With r2SCAN meta-GGA, we obtain for a Zn atom (bonded to 4 O; 3.84 Å from the defect) at an O vacancy holding one H (charge -1; as H on metal; the missing O was bonded to 1 In, 1 Ga and 2 Zn; nearest metals In at 2.0 Å, Zn at 2.0 Å, Zn at 2.1 Å, Ga at 2.2 Å and Zn at 3.4 Å) in amorphous multicomponent oxide with In, Ga and Zn cations in a mole ratio of 1:1:2 (remark: not checked against measurements; a learned potential made the glass; metals trap two of the electrons, and in HSE06 such forms are almost never as stable as charge +1; without the cell's charged background, about 0.2 eV higher per unit of positive charge; with the core hole its sign may differ) an initial-state Zn 1s binding-energy shift (relative to its element's mean in the defect-free film) of -0.07 eV and an initial-state Zn 1s binding-energy shift (relative to the same atom without the defect) of 0.02 eV.
With r2SCAN meta-GGA, we obtain for a Zn atom (bonded to 4 O; 3.58 Å from the defect) at two interstitial H from a split H2 (charge 0; as one H on metal and a hydroxyl; the metals nearest to either H are Zn at 1.7 Å, Zn at 1.7 Å, Zn at 2.3 Å, Ga at 2.4 Å and Ga at 2.6 Å) in InGaZnO$_{4}$ (amorphous, low density, 5.53 g/cm³) (remark: not checked against measurements; a learned potential made the glass; with the core hole its sign may differ) an initial-state Zn 1s binding-energy shift (relative to its element's mean in the defect-free film) of -0.19 eV and an initial-state Zn 1s binding-energy shift (relative to the same atom without the defect) of 0.22 eV.
With r2SCAN meta-GGA, we obtain for a Zn atom (neighbours O at 1.89, 1.89, 1.91 and 2.47 Å; nearest metal Zn at 3.02 Å) in amorphous In-Zn mixed oxide with a molar In-to-Zn ratio of 2:1 (defect-free, quenched sample 3) (remark: not checked against measurements; a learned potential made the glass) an initial-state Zn 1s binding-energy shift (relative to its element's mean in the defect-free film) of 0.62 eV.
Calculations on a Zn atom (neighbours O at 1.91, 1.95, 1.98 and 2.02 Å; nearest metal Zn at 2.66 Å; 3.19 Å from the defect) at an O vacancy (charge +2; the missing O was bonded to 2 In and 2 Zn; nearest metals In at 2.2 Å, Zn at 2.2 Å, In at 2.4 Å, Zn at 2.5 Å and Zn at 3.2 Å) in amorphous In-Zn oxide (In:Zn = 1:5) with r2SCAN meta-GGA (remark: not checked against measurements; a learned potential made the glass; the structure isn't a minimum in HSE06; without the cell's charged background, about 0.2 eV higher per unit of positive charge; with the core hole its sign may differ) yield an initial-state Zn 1s binding-energy shift (relative to its element's mean in the defect-free film) of 0.18 eV and an initial-state Zn 1s binding-energy shift (relative to the same atom without the defect) of 0.66 eV.
Calculations on a Zn atom (bonded to 4 O; to 5 O without the defect; 2.24 Å from the defect) at an O vacancy (charge +2; the missing O was bonded to 1 In, 1 Ga and 1 Zn; nearest metals Zn at 2.2 Å, In at 2.4 Å, Ga at 2.7 Å, Ga at 3.2 Å and Ga at 3.8 Å) in amorphous multicomponent oxide with In, Ga and Zn cations in a mole ratio of 1:4:1 with r2SCAN meta-GGA (remark: not checked against measurements; a learned potential made the glass; without the cell's charged background, about 0.2 eV higher per unit of positive charge; with the core hole its sign may differ) yield an initial-state Zn 1s binding-energy shift (relative to its element's mean in the defect-free film) of 0.46 eV and an initial-state Zn 1s binding-energy shift (relative to the same atom without the defect) of 0.57 eV.
With r2SCAN meta-GGA, we obtain for a Zn atom (neighbours O at 1.86, 1.99 and 2.07 Å; H at 1.67 Å; nearest metal Zn at 2.56 Å; 1.67 Å from the defect) at an O vacancy holding two H (charge 0; as two H on metals; the missing O was bonded to 1 Ga and 3 Zn; nearest metals Zn at 2.0 Å, Ga at 2.2 Å, Zn at 2.3 Å, Zn at 2.3 Å and Ga at 3.3 Å) in amorphous Ga-Zn mixed oxide with a molar Ga-to-Zn ratio of 1:2 (remark: not checked against measurements; a learned potential made the glass; with the core hole its sign may differ) an initial-state Zn 1s binding-energy shift (relative to its element's mean in the defect-free film) of 0.87 eV and an initial-state Zn 1s binding-energy shift (relative to the same atom without the defect) of 0.63 eV.
With r2SCAN meta-GGA, we obtain for a Zn atom (bonded to 3 O; to 4 O without the defect; 3.10 Å from the defect) at an O vacancy holding one H (charge -1; as H on metal; the missing O was bonded to 3 In; nearest metals In at 2.1 Å, In at 2.2 Å, In at 2.3 Å, Zn at 3.1 Å and Zn at 3.2 Å) in amorphous In-Zn mixed oxide with a molar In-to-Zn ratio of 1:1 (remark: not checked against measurements; a learned potential made the glass; it may ionize in a larger cell; metals trap two of the electrons, and in HSE06 such forms are almost never as stable as charge +1; without the cell's charged background, about 0.2 eV higher per unit of positive charge; with the core hole its sign may differ) an initial-state Zn 1s binding-energy shift (relative to its element's mean in the defect-free film) of 0.48 eV and an initial-state Zn 1s binding-energy shift (relative to the same atom without the defect) of 0.13 eV.
Calculations on a Zn atom (bonded to 4 O; 3.87 Å from the defect) at an O vacancy holding one H (charge -1; as H on metal; the missing O was bonded to 5 Zn; nearest metals Zn at 2.0 Å, Zn at 2.0 Å, Zn at 2.2 Å, Zn at 2.4 Å and Zn at 2.5 Å) in amorphous Ga-Zn mixed oxide with a molar Ga-to-Zn ratio of 1:5 with r2SCAN meta-GGA (remark: not checked against measurements; a learned potential made the glass; it may ionize in a larger cell; metals trap two of the electrons, and in HSE06 such forms are almost never as stable as charge +1; without the cell's charged background, about 0.2 eV higher per unit of positive charge; with the core hole its sign may differ) yield an initial-state Zn 1s binding-energy shift (relative to its element's mean in the defect-free film) of -0.50 eV and an initial-state Zn 1s binding-energy shift (relative to the same atom without the defect) of 0.00 eV.
Calculations on a Zn atom (bonded to 4 O; 3.96 Å from the defect) at an O vacancy holding one H (charge +1; as H on metal; the missing O was bonded to 1 Ga and 3 Zn; nearest metals Zn at 2.0 Å, Zn at 2.0 Å, Ga at 2.1 Å, Zn at 2.1 Å and Ga at 3.2 Å) in amorphous Ga-Zn mixed oxide with a molar Ga-to-Zn ratio of 1:1 with r2SCAN meta-GGA (remark: not checked against measurements; a learned potential made the glass; without the cell's charged background, about 0.2 eV higher per unit of positive charge; with the core hole its sign may differ) yield an initial-state Zn 1s binding-energy shift (relative to its element's mean in the defect-free film) of -0.33 eV and an initial-state Zn 1s binding-energy shift (relative to the same atom without the defect) of 0.01 eV.
With r2SCAN meta-GGA, we obtain for a Zn atom (neighbours O at 1.96, 2.02, 2.02 and 2.07 Å; nearest metal Zn at 3.17 Å; 2.24 Å from the defect) at interstitial H (charge +1; as a hydroxyl; nearest metals Zn at 2.2 Å, Zn at 2.5 Å, In at 2.6 Å, In at 2.6 Å and In at 2.8 Å) in amorphous In-Zn mixed oxide with a molar In-to-Zn ratio of 1:2 (remark: not checked against measurements; a learned potential made the glass; without the cell's charged background, about 0.2 eV higher per unit of positive charge; with the core hole its sign may differ) an initial-state Zn 1s binding-energy shift (relative to its element's mean in the defect-free film) of 0.15 eV and an initial-state Zn 1s binding-energy shift (relative to the same atom without the defect) of 0.47 eV.
With r2SCAN meta-GGA, we obtain for a Zn atom (bonded to 4 O; 2.82 Å from the defect) at interstitial H (charge -1; as a hydroxyl; nearest metals Zn at 2.4 Å, Zn at 2.4 Å, Zn at 2.4 Å, Ga at 2.6 Å and In at 2.7 Å) in amorphous multicomponent oxide with In, Ga and Zn cations in a mole ratio of 1:3:2 (remark: not checked against measurements; a learned potential made the glass; metals trap two of the electrons, and in HSE06 such forms are almost never as stable as charge +1; includes a lasting rearrangement of the glass; without the cell's charged background, about 0.2 eV higher per unit of positive charge; with the core hole its sign may differ) an initial-state Zn 1s binding-energy shift (relative to its element's mean in the defect-free film) of 0.05 eV and an initial-state Zn 1s binding-energy shift (relative to the same atom without the defect) of -0.61 eV.
Calculations on a Zn atom (bonded to 4 O; 3.98 Å from the defect) at an O vacancy holding one H (charge +1; as H on metal; the missing O was bonded to 1 In and 2 Zn; nearest metals Zn at 1.7 Å, Zn at 1.7 Å, Zn at 2.8 Å, In at 3.0 Å and In at 3.3 Å) in amorphous In-Ga-Zn oxide (In:Ga:Zn = 1:1:4) with r2SCAN meta-GGA (remark: not checked against measurements; a learned potential made the glass; includes a lasting rearrangement of the glass; without the cell's charged background, about 0.2 eV higher per unit of positive charge; with the core hole its sign may differ) yield an initial-state Zn 1s binding-energy shift (relative to its element's mean in the defect-free film) of 0.11 eV and an initial-state Zn 1s binding-energy shift (relative to the same atom without the defect) of -0.27 eV.
Calculations on a Zn atom (bonded to 4 O; 3.82 Å from the defect) (the higher in shift of 2 such) at interstitial H (charge +1; as a hydroxyl; nearest metals Ga at 2.4 Å, In at 2.5 Å, Zn at 2.6 Å, Zn at 2.7 Å and In at 3.2 Å) in amorphous multicomponent oxide with In, Ga and Zn cations in a mole ratio of 2:1:3 with r2SCAN meta-GGA (remark: not checked against measurements; a learned potential made the glass; includes a lasting rearrangement of the glass; without the cell's charged background, about 0.2 eV higher per unit of positive charge; with the core hole its sign may differ) yield an initial-state Zn 1s binding-energy shift (relative to its element's mean in the defect-free film) of -0.15 eV and an initial-state Zn 1s binding-energy shift (relative to the same atom without the defect) of -0.05 eV.
Calculations on a Zn atom (bonded to 5 O; 3.16 Å from the defect) at an O vacancy holding one H (charge +1; as H on metal; the missing O was bonded to 2 In and 1 Zn; nearest metals Zn at 1.9 Å, In at 2.2 Å, In at 2.5 Å, Zn at 3.2 Å and In at 3.2 Å) in amorphous In-Zn mixed oxide with a molar In-to-Zn ratio of 5:1 with r2SCAN meta-GGA (remark: not checked against measurements; a learned potential made the glass; without the cell's charged background, about 0.2 eV higher per unit of positive charge; with the core hole its sign may differ) yield an initial-state Zn 1s binding-energy shift (relative to its element's mean in the defect-free film) of -0.04 eV and an initial-state Zn 1s binding-energy shift (relative to the same atom without the defect) of 0.14 eV.
Calculations on a Zn atom (bonded to 4 O; 3.54 Å from the defect) at an O vacancy (charge 0; the missing O was bonded to 2 In, 1 Ga and 1 Zn; nearest metals Ga at 2.2 Å, Zn at 2.2 Å, In at 2.3 Å, In at 2.6 Å and In at 3.0 Å) in amorphous In-Ga-Zn oxide (In:Ga:Zn = 2:1:1) with r2SCAN meta-GGA (remark: not checked against measurements; a learned potential made the glass; includes a lasting rearrangement of the glass; with the core hole its sign may differ) yield an initial-state Zn 1s binding-energy shift (relative to its element's mean in the defect-free film) of -0.33 eV and an initial-state Zn 1s binding-energy shift (relative to the same atom without the defect) of -0.16 eV.
With r2SCAN meta-GGA, we obtain for a Zn atom (bonded to 4 O; 3.16 Å from the defect) at an O vacancy holding two H (charge 0; as two H on metals; the missing O was bonded to 4 Zn; nearest metals Zn at 1.8 Å, Zn at 2.1 Å, Zn at 2.4 Å, Zn at 2.8 Å and Ga at 3.4 Å) in amorphous In-Ga-Zn oxide (In:Ga:Zn = 1:3:6) (remark: not checked against measurements; a learned potential made the glass; with the core hole its sign may differ) an initial-state Zn 1s binding-energy shift (relative to its element's mean in the defect-free film) of 0.14 eV and an initial-state Zn 1s binding-energy shift (relative to the same atom without the defect) of 0.05 eV.
Calculations on a Zn atom (bonded to 4 O; 3.97 Å from the defect) at an O vacancy holding one H (charge +1; as H on metal; the missing O was bonded to 2 Ga and 1 Zn; nearest metals Ga at 1.7 Å, Zn at 2.0 Å, Ga at 2.5 Å, Zn at 2.9 Å and Ga at 3.1 Å) in amorphous Ga-Zn mixed oxide with a molar Ga-to-Zn ratio of 2:1 with r2SCAN meta-GGA (remark: not checked against measurements; a learned potential made the glass; includes a lasting rearrangement of the glass; without the cell's charged background, about 0.2 eV higher per unit of positive charge; with the core hole its sign may differ) yield an initial-state Zn 1s binding-energy shift (relative to its element's mean in the defect-free film) of 0.18 eV and an initial-state Zn 1s binding-energy shift (relative to the same atom without the defect) of -0.08 eV.
With r2SCAN meta-GGA, we obtain for a Zn atom (bonded to 5 O; 3.78 Å from the defect) at an O vacancy (charge 0; the missing O was bonded to 1 In and 2 Ga; nearest metals Ga at 1.6 Å, In at 1.7 Å, Ga at 2.2 Å, Zn at 2.9 Å and In at 3.1 Å) in amorphous multicomponent oxide with In, Ga and Zn cations in a mole ratio of 2:3:1 (remark: not checked against measurements; a learned potential made the glass; with the core hole its sign may differ) an initial-state Zn 1s binding-energy shift (relative to its element's mean in the defect-free film) of -0.28 eV and an initial-state Zn 1s binding-energy shift (relative to the same atom without the defect) of -0.04 eV.
Calculations on a Zn atom (bonded to 4 O; 3.19 Å from the defect) at an O vacancy (charge +2; the missing O was bonded to 3 Ga; nearest metals Ga at 2.0 Å, Ga at 2.1 Å, Ga at 2.7 Å, Ga at 2.7 Å and Zn at 3.2 Å) in amorphous Ga-Zn mixed oxide with a molar Ga-to-Zn ratio of 5:1 with r2SCAN meta-GGA (remark: not checked against measurements; a learned potential made the glass; without the cell's charged background, about 0.2 eV higher per unit of positive charge; with the core hole its sign may differ) yield an initial-state Zn 1s binding-energy shift (relative to its element's mean in the defect-free film) of 0.45 eV and an initial-state Zn 1s binding-energy shift (relative to the same atom without the defect) of 0.05 eV.
Calculations on a Zn atom (bonded to 4 O; 3.04 Å from the defect) at two interstitial H from a split H2 (charge 0; as one H on metal and a hydroxyl; the metals nearest to either H are Zn at 1.6 Å, Zn at 1.7 Å, Zn at 2.5 Å, Zn at 2.5 Å and In at 2.7 Å) in amorphous In-Zn mixed oxide with a molar In-to-Zn ratio of 1:3 with r2SCAN meta-GGA (remark: not checked against measurements; a learned potential made the glass; includes a lasting rearrangement of the glass; with the core hole its sign may differ) yield an initial-state Zn 1s binding-energy shift (relative to its element's mean in the defect-free film) of 0.00 eV and an initial-state Zn 1s binding-energy shift (relative to the same atom without the defect) of 0.33 eV.